| compound | space group | method | result |
|---|---|---|---|
| double perovskite Ba<sub>2</sub>LuTaO<sub>6</sub> | - | DFT-HSE06 | calculated least direct gap 5.07 eV; density 8.19 g/cm³; energy above competing phases -75 meV/atom |
| tetragonal Rb<sub>3</sub>(BF<sub>4</sub>)F<sub>2</sub> | P-42<sub>1</sub>m | DFT-r2SCAN | calculated least direct gap 5.94 eV |
| orthorhombic NaLi<sub>3</sub>Cu<sub>2</sub>N<sub>2</sub> | Pmm2 | DFT-HSE06 | calculated least direct gap 0.72 eV; density 3.17 g/cm³; energy above competing phases 69 meV/atom |
| rhombohedral La<sub>4</sub>MgO<sub>4</sub>Te<sub>3</sub> | R-3m | DFT-HSE06 | calculated least direct gap 2.06 eV |
| tetragonal Fr<sub>4</sub>TlIBr<sub>4</sub> | P4mm | DFT-HSE06 | calculated least direct gap 4.06 eV |
| tetragonal Be<sub>7</sub>P<sub>2</sub>Se<sub>4</sub> | P-4m2 | DFT-r2SCAN | calculated least direct gap 1.76 eV |
| OsI3 | Pmmn | DFT-HSE06 | calculated least direct gap 1.17 eV |
| rhombohedral KAu<sub>3</sub>Tl<sub>2</sub>As<sub>2</sub> | R-3m | DFT-HSE06 | calculated least direct gap 1.14 eV |
| tetragonal Ti<sub>2</sub>SiO<sub>6</sub> | P4<sub>2</sub>/mnm | DFT-PBE | calculated least direct gap 1.43 eV |
| rhombohedral MgZr(BO<sub>3</sub>)<sub>2</sub> | R-3 | DFT-HSE06 | calculated least direct gap 6.22 eV; density 3.91 g/cm³ |
| Mg3Fe9Cr4O24 | P1 | DFT-r2SCAN | calculated least direct gap 0.35 eV |
| orthorhombic ThTeCl<sub>2</sub> | Cmc2<sub>1</sub> | DFT-HSE06 | calculated least direct gap 2.45 eV |
| rhombohedral LiLuO<sub>2</sub> | R-3m | DFT-HSE06 | calculated least direct gap 4.59 eV; density 6.23 g/cm³ |
| trigonal Tl<sub>2</sub>Cd<sub>3</sub>PoTe<sub>3</sub> | P-3m1 | DFT-HSE06 | calculated least direct gap 0.82 eV |
| orthorhombic Cs<sub>2</sub>HgSn | Cmme | DFT-HSE06 | calculated least direct gap 0.68 eV |
| calcite LuBO<sub>3</sub> | - | DFT-HSE06 | calculated least direct gap 7.41 eV |
| orthorhombic Na<sub>2</sub>CuP | Cmcm | DFT-HSE06 | calculated least direct gap 1.47 eV; density 2.95 g/cm³; energy above competing phases -45 meV/atom |
| monoclinic Cu<sub>3</sub>Mn<sub>2</sub>Cl<sub>10</sub> | C2/m | DFT-r2SCAN | calculated least direct gap 0.66 eV |
| tetragonal CsMoF<sub>4</sub> | P4/mmm | r2SCAN+U | calculated least direct gap 4.00 eV |
| trigonal CaAgI<sub>3</sub> | P-3m1 | DFT-HSE06 | calculated least direct gap 3.24 eV |
| rhombohedral Ge<sub>3</sub>Sb<sub>4</sub>O<sub>12</sub> | R3 | DFT-PBE | calculated least direct gap 3.70 eV |
| cubic CsNbBr<sub>6</sub> | F-43m | DFT-HSE06 | calculated least direct gap 2.31 eV |
| orthorhombic RhVO<sub>4</sub> | Cmm2 | DFT-HSE06 | calculated least direct gap 1.19 eV |
| tetragonal CdGaAlTe<sub>4</sub> | I-4 | DFT-HSE06 | calculated least direct gap 2.13 eV |